* AuNi<sub>4</sub>In [Cmmm, #65]: PBEsol density of states within about 0.2 eV of the Fermi energy 1.260 states/eV per atom, Voigt–Reuss–Hill shear modulus 53.17 GPa, aggregate Young's modulus Y (VRH) 145.5 GPa, Poisson's ratio ν<sub>H</sub> in the Hill approximation 0.368, polycrystalline P-wave velocity 4.662 km s⁻¹, speed of sound (shear waves, polycrystal) 2.129 km s⁻¹
* ordered Cs<sub>0.75</sub>Rb<sub>0.25</sub>SnBi [Cm, #8], -1.5% uniaxial strain along [001]: PBEsol mean atomic volume 41 A^3/atom
* CsNa<sub>2</sub>TaSe<sub>3</sub>O [Cm, #8]: mTASK theoretical bandgap 3.8 eV
* Y<sub>2</sub>CoNi<sub>4</sub>Sn<sub>3</sub> [P-4m2, #115]: PBEsol+DMFT theoretical bandgap 0.0 eV